Simulation summary

When 6-atom Pd cluster supported on α-cristobalite SiO₂(101) with a single-silanol density of 4.9 nm⁻² (best structure from the search, no reaction with the substrate) is calculated with GGA-PBEsol (remark: the same calculation in r2SCAN+rVV10 missed its lab check; may include a change of the surface itself; rests on an intact structure that is metastable against reacting with the surface), the splitting energy into 3-atom + 3-atom adsorbed clusters is 3.07 eV.

We ran r2SCAN+rVV10 on a 6-atom tungsten nucleus on the clean TiC(100) surface (best structure from the search, no reaction with the substrate) (remark: this method missed its lab check; rests on an intact structure that is metastable against reacting with the surface) and found that its splitting energy into 3-atom + 3-atom adsorbed clusters is 4.02 eV.

When a 6-atom Cu cluster on monolayer 1T-PtSe2 (lowest form found, unreacted with the surface) is calculated with rev-vdW-DF2 (remark: the same calculation in r2SCAN+rVV10 missed its lab check; rests on an intact structure that is metastable against reacting with the surface), the splitting energy into 3-atom + 3-atom adsorbed clusters is 1.89 eV.

We ran rev-vdW-DF2 on Ta_6 on ML 1T-HfS₂ (best structure from the search, no reaction with the substrate) (remark: the same calculation in r2SCAN+rVV10 missed its lab check; a much lower form may have been missed; rests on an intact structure that is metastable against reacting with the surface) and found that its splitting energy into 3-atom + 3-atom adsorbed clusters is 4.26 eV.